The (110) surface of MnCo₂Au in Pmm2 (film thickness 6.4 Å) was studied in DFT-PBE, where its mean NN distance equals 2.449 angstrom, its film thickness (nucleus to nucleus) equals 4.504 angstrom and its shortest interatomic contact equals 2.299 angstrom. The (100) surface of InGaP₂ in Pmn2₁ (film thickness 8.0 Å) was studied in PBEsol+D3(BJ) (remark: doubtful: it includes the strain energy of another functional's geometry), where its surface energy σ equals 1.0 J/m2. Within DFT-PBE, the (110) surface of ZrTiSi4 in F222 (8.6 Å film) is found to have a surface energy σ of 2.0 J/m2. Within HSE06@PBE, Na₂LiN₃O₆ in Cm is found to have a computed widest band gap in the vicinity of the Fermi level of 4.099 eV and a computed electronic gap between occupied and empty levels of 4.099 eV.